Calculated properties

Formula  Space group  Case  Functional  Remark  Result
bare GaN(10-10)  -  ordered monolayer of the thiol C6H5F9S (R-SH → RS* + H*, R = 1H,1H,2H,2H-perfluorohexyl, H* on a surface anion), 3.04 molecules per nm², 1 per cell  rev-vdW-DF2  -  N_gauche in the tails 0 per cell; average number of bonds between adsorbate and surface, N_b 1 per molecule; S–Ga adsorption bond length (S of the molecule, Ga of the surface) 2.25 angstrom
reaction 2 Ni(CO)4(g) + 3/2 [Al(CH3)3]2(g) → Ni2Al3(s) + 9/2 C2H6(g) + 8 CO(g)  -  -  ωB97M-V with measured sublimation enthalpies and rev-vdW-DF2's formation energy of the solid  this method missed its lab check  reaction enthalpy at 298 K -2.10 eV
chlorinated rutile TiO2(110), with 2.6 terminal Cl and 2.6 bridging Cl per nm²  -  C atom (bonded to 2 H, C and S) of intact adsorbed EtSH, coverage 0.87 per nm²  PBEsol ΔSCF on r2SCAN+rVV10 geometries  its lab check passed, but had no case like this  C 1s core-level binding energy (CLBE, from the surface's pre-adsorption vacuum level, aligned to one measured peak) 291.11 eV
the aqueous oxidation of the Si-H bond of Si(CH3)3-H (a cluster model of hydrogen-rich SiC or SiCO) by HO2⁻  -  3 further explicit waters, etchant at 1 mol/L, multistep oxidation  ωB97M-V/C-PCM//B3LYP-D4  this method missed its lab check; the change with temperature is unreliable  log10 of the Eyring rate constant per bond (s⁻¹) at 80 °C and 1 M etchant -3.9
clean Ru(0001)  -  band of the antisymmetric C-H stretch of CH3 bonded to Al (2 modes per cell) at the reacting site before the step AlMe2* → AlMe* + Me* (earlier: AlMe3 monomer dissociates at its bond to Me), cell covering 1.0 square nanometres  rev-vdW-DF2  one Me had left the Al atom beforehand, which the equation doesn't show; other bonds also changed, which the equation doesn't show  mean internuclear distance r of the bonds taking part in the stretch 1.103 angstrom
post-reaction complex of the gas-phase silylation Hf(N(CH3)2)4 + Si2H6 → Hf(N(CH3)2)3(SiH3) + SiH3N(CH3)2  -  S = 0  PBE0-D3(BJ)//ωB97X-D3(BJ)  not checked against measurements  relative enthalpy ΔH at 298 K (isolated reactants taken as zero) -2.2 kJ mol⁻¹
clean (10-10)-oriented AlN surface  -  C atom (in C4F3; bonded to F and C, and to Al of the surface) of reacted hexafluorobutadiene (split into 3 × F (on Al) and C4F3 (on Al and N)), θ = 1.08 nm⁻²  r2SCAN on r2SCAN+rVV10 geometries  other products may be lower  C Bader charge (ground state) 0.13 e; Bader atomic charge q(C) in the core-hole final state, hole charge counted -0.59 e; core-hole-induced increase in the adsorbate's Bader electron count (overestimates CT) 0.43
substrate-free HfO2 film 6 cation layers thick, cut parallel to the (101) plane of the tetragonal P42/nmc crystal  -  indexed on a 3.6 × 3.6 × 5.2 Å cell, with 2 H2O taken up on each face, doped with 1 Al for Hf and 1 interstitial H per 45 Å² cell, dopants in the middle layers  one-shot HSE06 on r2SCAN+rVV10 orbitals and geometries  not checked against measurements; the doped film is only metastable; sensitive to the arrangement of H; the k-mesh can miss a band edge  ionization energy of the face with the higher pre-doping vacuum level 7.64 eV; ionization energy of the face with the lower pre-doping vacuum level 7.35 eV; EA, face with the higher undoped vacuum level 1.75 eV; EA, face with the lower undoped vacuum level 1.47 eV; calculated electronic band gap (counting any surface states) 5.9 eV
amorphous In-Ga-Zn oxide (In:Ga:Zn = 2:3:1)  -  O atom (bonded to 2 In and 1 Ga; 2.71 Å from the defect) at an O vacancy holding two H (charge 0; as two H on metals; the missing O was bonded to 1 In and 2 Ga; nearest metals In at 1.9 Å, Ga at 2.0 Å, Ga at 2.5 Å, Ga at 3.2 Å and Ga at 3.6 Å)  r2SCAN  such values missed their lab check; a learned potential made the glass; includes a lasting rearrangement of the glass  ¹⁷O C_Q 4.35 MHz; asymmetry η_Q of the quadrupole coupling tensor 0.17
Hf0.5Zr0.5O2 in the tetragonal P42/nmc phase with 6.25% germanium and 6.25% cerium substitution on the cation sublattice  -  zero pressure, one Hf14Zr14Ge2Ce2O64 SQS  HSE06 on r2SCAN+rVV10 geometries  not checked against measurements  calculated electronic band gap (counting any defect levels) 4.1 eV
the aqueous conversion of [Ce(HSO4)(H2O)8]³⁺ (tricapped trigonal prismatic, singlet, ligand bound by 1 sulfuryl O, protonated at sulfuryl O) to [Ce(HSO4)(H2O)7]³⁺ (square antiprismatic, singlet, ligand bound by 1 sulfuryl O, protonated at sulfuryl O)  -  balanced by liquid water; ligand, in any protonation state: sulfate  LC-ωPBE-D3(BJ)/SMD//B3LYP-D4 with no outer waters  not checked against measurements  standard Gibbs free energy change at 25 °C -16.8 kJ mol⁻¹
copper dialuminide  No. 140  (001) surface plane, C16 structure, 16.8 Å slab, relaxed in the 1×1 cell, cut between atomic planes 1.20 Å apart, with Cu outermost on one side and Al on the other  r2SCAN  -  vacuum work function (on the side cut with Cu outermost) 4.4 eV; vacuum work function (on the side cut with Al outermost) 4.0 eV
phosphorus-substituted GaN in the wurtzite structure at an anion-site concentration of 2.08%  -  fully relaxed Ga48PN47 supercell, single-domain  HSE06  not checked against measurements  elastic stiffness coefficient c11 (Voigt notation) 359 GPa; elastic stiffness coefficient c12 (Voigt notation) 131 GPa; elastic stiffness coefficient c13 (Voigt notation) 95 GPa; elastic stiffness coefficient c33 (Voigt notation) 394 GPa; elastic stiffness coefficient c44 (Voigt notation) 98 GPa
cubic yttrium oxide  No. 206  O vacancy next to Si on the Y site (V(O)–Si(Y)), charge -3, on the Y site with 6 O at 2.25 to 2.33 Å, atom: Si with 1 O at 1.77 Å and 4 Y at 2.82 to 2.99 Å, part of the defect  HSE06 ΔSCF on r2SCAN geometries  such values missed their lab check; the frozen core may make Si's shifts 10 to 20% too large  ΔE_B(Si 2p) relative to Si_Y (q = +1) -5.23 eV
NH2/fluorinated hexagonal La2O3(0001), 15.0 nm⁻² F  -  molecularly adsorbed at 0.83 per nm²  r2SCAN+rVV10  not checked against measurements; one of several forms of this termination; the surface is metastable, as it has a lower form  adsorption energy E_ads (negative = exothermic) -0.75 eV
hydroxylated wurtzite ZnO(10-10), with 3.0 terminal OH, 3.0 bridging OH and 3.0 H2O per nm²  -  etch step *Zn + *OH + HF(g) + H2O(g) → *Zn-F + H2O(g) + H2O(g) (HF turning OH into H2O, with H2O as the proton's relay), computational cell spanning 1.34 nm² in the surface plane  transition-state theory on rev-vdW-DF2//r2SCAN+rVV10  not checked against measurements; the products lie above the transition state  log₁₀[k(25 °C)/s⁻¹] for reaction from the adsorbed complex 8.9; log₁₀[k(250 °C)/s⁻¹] for reaction from the adsorbed complex 10.7; log₁₀[k(600 °C)/s⁻¹] for reaction from the adsorbed complex 11.7
β-Si3N4(0001), bare and reconstructed  -  one impact of a neutral 25 eV Cl atom, incident along the normal, aimed at a point 0.1 Å from the highest Si atom, on a line that passes 0.10 Å from Si 0.6 Å below the top and 1.66 Å from N at the top, slab at 0 K, at the moment of the greatest force on the projectile  RPBE on r2SCAN geometries  not checked against measurements; one trajectory, not a mean  E_pot relative to the resting slab plus the isolated projectile 14.59 eV
aqueous conversion of [Co(SO4)(OH)(H2O)4] (octahedral, singlet, ligand bound by 1 sulfuryl O) to [Co(SO4)(OH)(H2O)3] (octahedral, quintet, ligand bound by 2 sulfuryl O)  -  balanced by liquid water; ligand, in any protonation state: sulfate  LC-ωPBE-D3(BJ)/SMD//B3LYP-D4 with no outer waters  not checked against measurements  standard Gibbs free energy change at 25 °C 8.3 kJ mol⁻¹
hydroxylated α-cristobalite SiO2(101) (single silanols, 4.9 OH/nm²)  -  reaction O-H* + ZrCp(NMe2)3 → O-Zr(NMe2)3* + CpH (first ligand exchange), calculated in a cell of 1.63 square nanometers  rev-vdW-DF2//r2SCAN+rVV10  r2SCAN+rVV10 missed its lab check on barriers; a barrierless path may exist; a higher saddle may lie on the way  intrinsic activation energy (adsorbed state to transition state) 0.80 eV; ΔE‡ relative to separated reactants -0.19 eV
α-Ga2O3 (R-3c) with Zr on 3.12% of the Ga sites (1.3×10²¹ cm⁻³)  -  periodic array of neutral dopants, at the undoped r2SCAN lattice, no spin-orbit coupling  r2SCAN  not checked against measurements  electron–dopant coupling strength (RMS matrix element × cell volume, Δk = 0.70 Å⁻¹, 1.31 eV from the CB edge) 42 eV Å³
cobalt  No. 225  Ar trapped at a vacancy, ferromagnetic state  RPBE  not checked against measurements; the small cell strains the interstitial, raising its energy  log₁₀ c_v for 50% Ar trapping at 100 °C (c_v in vacancies per host atom) -63.8; log₁₀ c_v for 50% Ar trapping at 400 °C (c_v in vacancies per host atom) -35.0; log₁₀ c_v for 50% Ar trapping at 800 °C (c_v in vacancies per host atom) -21.6
isolated Zn adatom on Pd(111) at an A step (square microfacet)  -  -  transition-state theory on r2SCAN+rVV10 with PBEsol's prefactor  this method missed its lab check on barriers; the slab's magnetism may be an artefact; only a scale, as the barrier is under 3 kT  hop frequency per pathway on the terrace at 250 °C 1.3e+11 s⁻¹; hop frequency per pathway on the terrace at 400 °C 2.5e+11 s⁻¹
single W adatom on Pt(111) with both in-plane lattice constants reduced by 1.5%  -  -  r2SCAN+rVV10  not checked against measurements; the program warned about an electronic state  adatom migration barrier for hopping in the most favorable direction 0.281 eV; barrier for replacement of a surface-layer atom by the adatom (exchange process) 0.891 eV
Ge(100)-(2×1) with 0.5 ML OH and 0.5 ML H (one of each on every dimer, OH all on one side of the row)  -  band of the O-H stretch of OH bonded to Ge (one mode per cell) at the reacting site after the step O-H* + HfCl4 → O-HfCl3* + HCl, cell covering 1.3 square nanometres  PBEsol  the product may have lower forms  mean internuclear distance r of the bonds taking part in the stretch 0.975 angstrom